Calculated properties

Calculations on vanadium (V, which isn't a vacancy) on Si's site in 3C-SiC (F-43m) (3C polytype, charge -1, spin 1, about Td symmetry, nucleus: C with 3 Si at 1.85 Å and 1 V at 2.02 Å, 2.02 Å from the atom with the most spin, mean of 4 alike) with PBEsol on HSE06 geometries (remark: not a gapped ground state in this method) yield an isotropic ¹³C hyperfine coupling a of -7.74 MHz, an axial ¹³C hyperfine coupling b (A∥ = a + 2b) of 0.14 MHz and a net spin on the atom (in its Voronoi cell) of -0.003 electrons.
With DD-PBE0 on HSE06 geometries, we obtain for germanium at a substitutional site complexed with boron at a substitutional site (Ge(C)–B(C)) in diamond (C) (charge 0, spin 1/2, about C3v symmetry, nucleus: C with 4 C at 1.53 to 1.55 Å, 2.29 Å from the atom with the most spin, mean of 3 alike) an isotropic ¹³C hyperfine coupling a of 24.0 MHz, an axial ¹³C hyperfine coupling b (A∥ = a + 2b) of 5.72 MHz and a net spin on the atom (in its Voronoi cell) of 0.042 electrons.